{"compound": "K4Np3MoO12", "space_group": "Im-3m", "method": "r2SCAN", "molybdenum site moment [Bohr magnetons]": 0.03}
{"compound": "CsLiPu2Se4", "space_group": "Cmcm", "method": "r2SCAN+rVV10", "a-axis hole mass m_h,a [m₀]": 2.5, "hole mass parallel to the c-axis [m₀]": 7.3}
{"compound": "Ni₂RhCu", "space_group": "I4/mmm", "method": "r2SCAN", "spectral reflectance R(λ) at 450 nm [%]": 64, "spectral reflectance R(λ) at 550 nm [%]": 70, "spectral reflectance R(λ) at 633 nm [%]": 71, "spectral reflectance R(λ) at 650 nm [%]": 71}
{"compound": "CaMg₃GeN₄", "space_group": "I4₁/a", "method": "r2SCAN", "bulk/shear modulus ratio": 1.83, "v_l [km/s]": 7.54, "speed of sound (transverse waves) [km/s]": 4.24, "Debye-averaged speed of sound [km/s]": 4.72, "characteristic Debye temperature Θ [K]": 602, "theoretical minimum κ_L [W/m-K]": 1.6}